First-principles data

formula	space group	system	method	remark	result
chlorinated monoclinic HfO2(-111), with 2.3 terminal Cl and 6.9 bridging Cl per nm²	-	surface Hf atom (bonded to 4 O and 3 Cl, and to O of the adsorbate; 1.9 Å below the adsorbate-free surface's top heavy atom) beside intact adsorbed MeOH, areal coverage of 0.76 per square nanometer	r²SCAN on r²SCAN+rVV10 geometries	-	Bader charge of Hf (ground state) 2.59 e; Bader charge of Hf (with the core hole, counting its charge) 2.68 e
hydrogen interstitial in the subsurface region of Ru(10-10)	-	10.1 H/nm² adlayer (7 per cell), weakest-bound atom placed in its most stable position at most 2.15 Å beneath the surface, all others adsorbed	BEEF-vdW on rescaled rev-vdW-DF2 geometries	the same calculation in rev-vdW-DF2 missed its lab check on pure metals	energy relative to H on the surface 0.82 eV
amorphous oxide of In and Zn in the atomic ratio 1:1	-	metal with a share of the trapped electrons at interstitial H (charge -1; with two electrons trapped on metals)	r²SCAN ΔSCF	not checked against measurements; a learned potential made the glass; without the cell's charged background, about 0.2 eV higher per unit of positive charge; most sites may ionize in a larger cell; some sites aren't minima in HSE06; most sites include a lasting rearrangement of the glass; most sites are probably less stable than at charge +1	core-level In 3d binding-energy shift (relative to its element's mean in the defect-free film, mean over 38 sites where that is In) -0.37 eV; core-level In 3d binding-energy shift (relative to its element's mean in the defect-free film, lowest of 38 sites where that is In) -0.98 eV; core-level In 3d binding-energy shift (relative to its element's mean in the defect-free film, highest of 38 sites where that is In) 0.06 eV; core-level In 3d binding-energy shift (relative to its element's mean in the defect-free film, mean over the 12 sites where it's bonded to 3 O) -0.41 eV; core-level In 3d binding-energy shift (relative to its element's mean in the defect-free film, mean over the 19 sites where it's bonded to 4 O) -0.35 eV; core-level In 3d binding-energy shift (relative to its element's mean in the defect-free film, mean over the 7 sites where it's bonded to 5 O) -0.34 eV
ordered Hf0.5Zr0.5O2	Pc	Ta-H pair (Ta(Hf)–H(i)), polar orthorhombic phase, Hf and Zr in alternate (001) planes, charge -1, spin 1/2, about C1 symmetry, nucleus: Hf with 7 O at 2.09 to 2.33 Å and 1 H at 2.44 Å, 3.43 Å from the atom with the most spin	DD-PBE0 on HSE06 geometries	-	net spin on the atom (in its Voronoi cell) 0.027 electrons
bare Ir(111) substrate	-	ordered monolayer of the sulfonic acid C6H6O3S (R-SO3H → RSO3* + ½ H2, R = phenyl), surface density 4.49 molecules per nm², 2 in each cell	rev-vdW-DF2	-	mean number of bonds to the surface 3 per molecule; mean bond length from the molecule's O to the surface's Ir 2.25 Å
adsorbate-free Pd(111)	-	F atom (bonded to C; one of 6 alike) of intact adsorbed hexafluoroacetylacetone (enol), areal coverage of 0.95 per square nanometer	PBEsol ΔSCF on r²SCAN+rVV10 geometries	not checked against measurements	core-level F 1s binding-energy shift (relative to F bonded to C in gaseous Hhfac, a mean over 6 such atoms, after adding the adsorbate-free surface's work function) -2.10 eV
a single Ti adatom at a close-packed step of Pt(100)	-	-	PBEsol	the same calculation in r2SCAN+rVV10 missed its lab check on metal adatoms; the adatom is metastable, as it's lower once it enters or rearranges the surface	adsorption energy at the step's foot, from the free atom (negative if bound) -8.627 eV
ordered Ga0.75Al0.25P	P-43m	Pd incorporated on the Ga sublattice (PdGa), ordered phase of the alloy	r²SCAN	the spin is unsure	unpaired electrons (charge -2) 1; unpaired electrons (charge -3) 0.0; local moment on the Pd atom (charge -2, in its PAW sphere) 0.35 μB
ZnO (zinc(II) oxide)	-	Pd incorporated on the Zn sublattice (PdZn), charge 0, spin 1, about Cs symmetry, nucleus: Pd with 4 O at 2.12 to 2.14 Å, part of the defect and with the most spin	DD-PBE0 on HSE06 geometries	-	net spin on the atom (in its Voronoi cell) 1.396 electrons
the second transition state in the aqueous oxidation of the Si-Si bond of SiF2-Si on an edge of a ten-atom cage cut from silicon and capped with H, as on a (100) face (a cluster model of silicon) by H2SO5	-	3 further explicit waters, etchant at 1 mol/L, its parts already together, multistep oxidation; at this point: Si-O forms, Si-Si breaks, O-O breaks and H transfer	B3LYP-D4/C-PCM	-	Si-Si distance (bond to the leaving group) 2.429 Å; magnitude of the imaginary frequency 350 cm-1
amorphous In2O3	-	O atom (bonded to 4 In; 3.92 Å from the defect) at an O vacancy holding two H (charge +2; as one H on metal and a hydroxyl; the missing O was bonded to 4 In; nearest metals In at 2.1 Å, In at 2.1 Å, In at 2.4 Å, In at 2.6 Å and In at 3.5 Å)	r²SCAN	not checked against measurements; a learned potential made the glass; without the cell's charged background, about 0.2 eV higher per unit of positive charge; with the core hole its sign may differ	initial-state O 1s binding-energy shift (relative to its element's mean in the defect-free film) 0.22 eV; initial-state O 1s binding-energy shift (relative to the same atom without the defect) 0.09 eV
amorphous oxide of In and Ga in the atomic ratio 1:1	-	In atom (bonded to 6 O; 3.35 Å from the defect) at interstitial H (charge -1; as a hydroxyl; nearest metals Ga at 2.3 Å, Ga at 2.6 Å, In at 2.6 Å, Ga at 2.6 Å and In at 2.7 Å)	HSE06 on r²SCAN geometries	such values missed their lab check, which had only other elements; a learned potential made the glass; metals trap two of the electrons, and in HSE06 such forms are almost never as stable as charge +1; includes a lasting rearrangement of the glass	quadrupole coupling C_Q of ¹¹⁵In -131 MHz
amorphous Ga-Zn oxide (Ga:Zn = 2:1)	-	Ga atom (bonded to 4 O; 2.99 Å from the defect) at an O vacancy holding one H (charge +1; as H on metal; the missing O was bonded to 2 Ga and 1 Zn; nearest metals Zn at 1.7 Å, Ga at 1.8 Å, Ga at 3.1 Å, Ga at 3.3 Å and Ga at 3.3 Å)	HSE06 on r²SCAN geometries	such values missed their lab check; a learned potential made the glass	quadrupole coupling C_Q of ⁷¹Ga -17.7 MHz
zinc-blende SiGe	F-43m	Sn on Ge's site next to interstitial F, an ordered alloy, charge -1, C3v symmetry, local vibrational mode: the 3rd highest of 3, 2-fold degenerate, in a phonon gap	r²SCAN	its lab check passed, but had no case like this; may depend on the cell's size and k-points	harmonic wavenumber 267 cm-1
Si (silicon)	-	Bi-Te pair (BiSi–TeSi), M_tot = 0 μ_B at q = +1, M_tot = 1 μ_B at q = 0	DD-r²SCAN	it has rearranged away from the named sites; such barriers missed their lab check, and real ones can be far lower	Marcus capture barrier (electron capture at charge +1) 0.09 eV
bare Cu2O(111)	-	N atom (in H8NSi3; bonded to 3 Si) of reacted trisilylamine (split into H8NSi3 (on Cu and O) and H (on Cu)), coverage 0.81 per nm²	r²SCAN ΔSCF on r²SCAN+rVV10 geometries	its lab check passed, but had no case like this; another termination may be more stable; the surface is metastable, as it has a lower form; other products may be lower	core-level N 1s binding energy (from the vacuum level of the adsorbate-free surface, calibrated to one measured line) 403.24 eV
(101)-oriented alpha-cristobalite SiO2 with 4.9 Q3 Si-OH surface sites per nm²	-	band of the Si-O stretch of OH bonded to Si (the lower in wavenumber of 2 such; one mode per cell) at the reacting site after the step O-H* + SiMe2(NMe2)2 → O-SiMe(NMe2)2* + CH4, in-plane cell area of 1.6 nm²	PBEsol	such values missed their lab check in r2SCAN+rVV10; the product may have lower forms	harmonic wavenumber 894 cm-1
B_C–H complex near the interface between SiO2 and the polar faces of 4H-SiC	-	in the 4H-SiC, 6.4 Å away from interface 1 with SiO2, Si face (0001)	HISS	one site in one model; shallow levels aren't counted; the passivant doesn't stay bonded at the defect	stable charge with the Fermi level at the VBM of 4H-SiC 0.00 e; stable charge with the Fermi level at the CBM of 4H-SiC -2 e
interstitial Cl in amorphous In-Ga-Zn-O with an In:Ga:Zn atomic ratio of 1:4:1	-	-	DD-PBE0	a learned potential made the glass; not checked against measurements; a lower hop is often missed; one hop doesn't show how mobile it is	standard deviation over sites of the lowest single-hop barrier (charge -1, Cl moves to another place) 0.60 eV
gas-phase protolysis Pt(CH3)CpCl2 + HCl → PtCpCl3 + CH4	-	-	ωB97X-D3(BJ)	-	activation entropy at 298 K and 1 bar (from separated reactants, singlet path) -127.2 J/(mol K); zero-point contribution to the activation enthalpy (from separated reactants, singlet path) 7.2 kJ/mol
amorphous Ga-Zn oxide (Ga:Zn = 1:2)	-	Zn atom (bonded to 4 O at 1.95 to 2.04 Å), defect-free, quenched sample 4	LAK on r²SCAN geometries	such values missed their lab check; a learned potential made the glass	quadrupole coupling C_Q of ⁶⁷Zn -16.1 MHz
ZrSi2 (zirconium disilicide)	Cmcm	O bound to the Si vacancy, lowest in energy of the symmetry-distinct Si sites	r²SCAN+rVV10 on rescaled r²SCAN geometries	not checked against measurements	log10 of the vacancies per host atom needed to trap half of the O (100 °C) -16.0; log10 of the vacancies per host atom needed to trap half of the O (400 °C) -9.1; log10 of the vacancies per host atom needed to trap half of the O (800 °C) -5.9
an O vacancy near the interface of amorphous HfO2 on amorphous SiO2 (model 2)	-	5.3 Å into the amorphous SiO2 from interface 1, total charge 0, reaction: Si-Si + a free H atom → Si• + H-Si, or a bridge of H	r²SCAN	one path at one site in one model; not checked against measurements	energy of the initial state relative to the neutral site alone and a free H atom -0.06 eV; energy of the transition state relative to the neutral site alone and a free H atom 0.02 eV; energy of the final state relative to the neutral site alone and a free H atom -1.82 eV
amorphous oxide of In and Ga in the atomic ratio 1:2	-	Ga atom (bonded to 5 O at 1.90 to 2.00 Å), pristine, quenched model 3	r²SCAN with semicore states	such values missed their lab check; a learned potential made the glass	quadrupole coupling C_Q of ⁷¹Ga 15.1 MHz